Computed values

When AgZn4(001) (space group Immm) (13.6 Å thick film) is calculated with r2SCAN meta-GGA, the average DOS within approximately ±0.2 eV of the Fermi level is 0.285 states/eV per atom.
We ran GW (G0W0 from r2SCAN) on ScSeS (space group P-1) and found that its theoretical largest E_g near the Fermi energy is 2.142 eV and its theoretical gap between the highest occupied and lowest unoccupied levels is 2.142 eV.
We ran vdW-DF-cx on zinc-site indium (site 1 of 2) in CrZn6 (space group I4/mmm) (1 in every 24 substituted) (remark: doubtful: it includes the strain energy of another functional's geometry) and found that its substitutional energy is 0.06 eV.
We ran HSE06 hybrid DFT on Hf5Te4 (space group I4/m) (remark: doubtful: it includes the strain energy of another functional's geometry) and found that its formation energy per atom is -0.74 eV atom⁻¹.
When the (110) facet of TaAs2 (tantalum diarsenide) (space group I4/mmm) (9.6 Å thick film) is calculated with HSE06 hybrid DFT (remark: doubtful: it includes the strain energy of another functional's geometry), the surface formation energy is 0.68 J/m2.
We ran HSE06 hybrid DFT on Cu4Cd2Si2Te5S3 (space group P1) and found that its mixing energy relative to Cu2CdSiS4 and Cu2CdSiTe4 in the Pmn21 structure is 45.94 meV per atom.
We ran optB88-vdW on a (100)-oriented slab of Sr2IrO3 (thickness ≈ 7 Å, indices referred to the ordered cell, Co substituted for the outermost Ir) (remark: doubtful) and found that its vacuum work function is 1.17 eV.
When Fe4Al3B2 (space group P4/mmm) is calculated with DFT-LDA, the average DOS within approximately ±0.4 eV of the Fermi level is 0.562 states/eV per atom.
When manganese-site molybdenum (14-fold site) in TiMn3Ir2Al2 (space group P-4m2) (1 in every 12 substituted) is calculated with DFT (PBEsol) (remark: doubtful), the average DOS within approximately ±0.4 eV of the Fermi level is 0.611 states/eV per atom, the spin polarization around the Fermi energy is 69.15 %, the total spin moment m_s of the cell is 3.304 μB and the largest local magnetic moment (spin contribution) is 2.812 μB.
When BaScP (space group P4/nmm) is calculated with DFT (PBEsol) (remark: without LO-TO splitting), the top zone-centre optical mode is 317 cm-1.
When HfGe (space group Fm-3m) is calculated with PET-OMAD-S (machine-learned potential), the bulk modulus B is 121 GPa.
We ran DFT (PBEsol) on a neutral cobalt-on-aluminum antisite defect in Co4PtNiAl2 (space group C2/m) (periodic cell with 32 atoms) and found that its average DOS within approximately ±0.4 eV of the Fermi level is 1.114 states/eV per atom, its spin polarization around the Fermi energy is -54.32 %, its total spin moment m_s of the cell is 25.29 μB and its largest local magnetic moment (spin contribution) is 1.586 μB.